Computed values

lanthanum-doped wurtzite GaN (8.33% of cation sites), (0001) film at -1% biaxial strain, one quasi-random Ga44La4N48 cell by r²SCAN+rVV10 (remark: not checked against measurements) -> lattice constant a 3.216 Å, cell length c 5.282 Å
amorphous gallium zinc oxide with an atomic Ga:Zn ratio of 1:5, Ga atom (bonded to 4 O at 1.77 to 1.93 Å), defect-free, quenched sample 2 by r²SCAN with semicore states (remark: such values missed their lab check; a learned potential made the glass; the sign means little, as η is near 1) -> C_Q(⁷¹Ga) 30.8 MHz
the reaction SiIOC(CH3)(CHC(CH3)(O))* → SiOC(CH3)(CHC(CH3)(O))* + I* on Co/Si-terminated CoSi(100) by harmonic transition-state theory on RPBE//rev-vdW-DF2 (remark: close to its periodic image, so may depend on the cell's size) -> log₁₀ of the forward rate constant kf (s⁻¹) at 200 °C 6.7, log₁₀ of the forward rate constant kf (s⁻¹) at 300 °C 7.8, log₁₀ of the forward rate constant kf (s⁻¹) at 400 °C 8.5
Cr diffusion along the Σ9 (221)[1-10] STGB in fcc Au by r2SCAN (remark: this method missed its lab check) -> segregation energy referenced to the solute's lowest-energy site in bulk Au (negative values favor segregation) 0.00 eV